crystal & system & theory & remark & base-10 logarithm of the equilibrium fractional coverage of the intact adsorbate at 250 °C, without reactions \\
\hline
bare Ru(0001) surface & H2O adsorbed on a full inhibitor layer of (dimethylamino)trimethylsilane (bound by SiMe3(NMe2) → SiC5H14N* + ½ H2; 1.9 per nm²), 1.57 nm² cell, gas at 10 Pa & transition-state theory on optB88-vdW//r2SCAN+rVV10 & r2SCAN+rVV10 missed its lab check on layers' densities and losses & -8.0 \\